DFT results

Compound, Space group, System, Method, Result
Nb3Ta8, C2/m, "(110) facet, 13.3 Å slab", PBEsol, work function 4.18 eV
Al2Cu2IrNiTi2, P-4m2, "Zn substituting for Cu (site 1 of 2), sublattice concentration 1/8", PBEsol, density of states within about 0.4 eV of the Fermi energy 0.547 states/eV per atom